Calculated properties

Crystal & Space group & Case & Method & Result \\
\hline
CNNaO & R$\bar{3}$ & fixed AgNCO cell & CAM-B3LYP & calculated smallest direct gap 9.325 eV \\
CHfNZr & R3m & - & r²SCAN & ρ(300 K) 12.1 micro-ohm cm \\